DFT results

## β-gallium sesquioxide, point defect Sc_Ga, octahedral Ga position, charge q = 0, defect density 1e20 cm⁻³, isotropic average
PBEsol (partly with r2SCAN force constants) + T-matrix and Boltzmann transport results
remark: the same calculation in r2SCAN missed its lab check
kL (T = 300 K, boundary scattering length 20 nm): 5.67 W/(m·K)
kL (T = 300 K, boundary scattering length 100 nm): 9.21 W/(m·K)
kL (T = 300 K, boundary scattering length 1000 nm): 13.8 W/(m·K)

## [Zn(C2H8N2)2(H2O)2]²⁺(aq), octahedral, singlet, ligand bound by 4 amine N; ligand, in any protonation state: ethylenediamine
B3LYP-D4/C-PCM with 12 explicit outer waters results
⟨r(Zn–N_amine)⟩: 2.163 Å
mean bond length ⟨Zn–Ow⟩: 2.253 Å
number of hydrogen bonds donated to outer-sphere water molecules: 7
hydrogen-bond number NHB (donor: outer waters, acceptor: solute): 2

## Al substituting for Cu at the asymmetric 37° grain boundary (-4 -3 5)/(-1 0 1) in θ-CuAl2, lowest arrangement found, 1.73 antisite atoms per nm²
LAK + Landauer transport results
remark: the same calculation in r2SCAN missed its lab check on pure metals' clean boundaries; includes any change in the boundary's own structure
solute contribution to the specific grain boundary resistance: -0.054 fΩ m²

## a-SiO2 surface at a coverage of 4.1 OH/nm², band of the skeletal bend at Hf bonded to three N and O (mixed with the skeletal bend at N bonded to two C and Hf; torsion of CH3 bonded to N; one mode per cell) at the reacting site after the step O-H* + Hf(NEtMe)4 → O-Hf(NEtMe)3* + HNEtMe, cell covering 1.5 square nanometres
rev-vdW-DF2 results
remark: not checked against measurements; one small patch, and a learned potential made the glass; the product may have lower forms; less sure, as it couples to atoms that were held
IR intensity per cell from the dynamic dipole normal to the surface: 11 km/mol

## Si(100)-(2×1), with one H on each dimer atom, reaction Si-H* + Hf(MeCp)2Me2 → Si-Me* + HfH(MeCp)2Me (Hf(MeCp)2Me2 = dimethylbis(methylcyclopentadienyl)hafnium), 1.18 nm² cell, gas at 10 Pa
transition-state theory on HSE06-D3(BJ)//r2SCAN+rVV10 results
remark: r2SCAN+rVV10 missed its lab check on sticking probabilities; crowded by its periodic images; with estimated vibrations
log10(net TOF / s⁻¹) at 150 °C, without competing reactions: -7.3
log10(net TOF / s⁻¹) at 250 °C, without competing reactions: -6.4
log10(net TOF / s⁻¹) at 350 °C, without competing reactions: -5.7
log10(net TOF / s⁻¹) at 450 °C, without competing reactions: -5.2

## Rh5 cluster adsorbed on clean MgO(100), lowest-energy structure found, unreacted with the surface
rev-vdW-DF2 results
remark: the same calculation in r2SCAN+rVV10 missed its lab check
binding energy per atom relative to isolated adatoms (positive = bound): 2.06 eV
adatom detachment energy (one atom, final state an isolated adatom): 3.30 eV
ΔE per atom relative to bulk metal: 2.33 eV
average energy per atom needed to remove all atoms of the cluster from the surface to vacuum as free atoms: 3.78 eV
dissociation energy into adsorbed 3-atom and 2-atom clusters: 4.13 eV

## InGaZnO4 (P2/m), Rh on Ga's site, with its cations ordered, net spin 2 μB at charge 0 and 1 μB at charge -1
DFT (r2SCAN) results
remark: one charge would lose its carrier to a band; from an extrapolated curve; such barriers missed their lab check, and real ones can be far lower
ΔEb for e⁻ capture (Marcus), initial charge state 0: 0.41 eV
classical barrier for hole capture at charge state -1 (configuration-coordinate diagram): 0.53 eV
Marcus activation energy for hole capture by the defect in charge state -1: 0.46 eV

## Ti(OiPr)4 adsorbed on a free monolayer of h-BN, intact molecule, surface coverage 0.74 nm^-2
r2SCAN+rVV10 results
surface preparation energy (distortion to the adsorption geometry): 0.01 eV
energy cost of distorting the adsorbate from its free geometry to its adsorbed geometry: 0.03 eV
interaction energy of the deformed adsorbate and surface: -0.91 eV
Ec^nl contribution to E_ads: -0.64 eV

## beta-carborundum, point defect Ru_Si, ground-state configuration in each charge state
DFT (r2SCAN) results
remark: not checked against measurements
(+/0) charge transition level above the VBM: 0.54 eV
∂(ε(+1/0) − E_VBM)/∂P: 5 meV/GPa
linear pressure coefficient of E_CBM − ε(+1/0): -7 meV/GPa

## (Ca, Zr) co-doped layered hexagonal AlN with 12.5% Ca and 12.5% Zr on the cation sites, layers held flat, zero stress, one Al36Ca6Zr6N48 special quasirandom structure (SQS)
DFT (LDA) results
remark: not checked against measurements
energy referenced to the wurtzite polymorph: 122.9 meV per formula unit

## V_O with 2 added Cl near the a-Al2O3/a-InGaZnO4 interface, 0.2 Å into the a-InGaZnO4 from interface 1
HISS results
remark: one site in one model; a lower structure may be missing; not checked against measurements
binding energy of 2 Cl relative to free atoms (positive = bound), in charge state +2 before and after: 2.20 eV
Eb relative to 2 free Cl atoms (positive if bound), EF at the VBM of a-InGaZnO4: 2.20 eV
−ΔE for the capture of 2 free Cl atoms, EF at midgap of a-InGaZnO4: 2.20 eV

## Ir(111) with 1.0 O per nm² on its terrace, etch step *IrO2 + *O → IrO3(g) (the Ir is an adatom, and takes O from the terrace), 1.02 nm² cell
rev-vdW-DF2//r2SCAN+rVV10 results
remark: not checked against measurements; a higher saddle may lie on the way; the open-shell product is less sure
effective barrier including desorption, defined as the largest rise from any state to a later state: 3.66 eV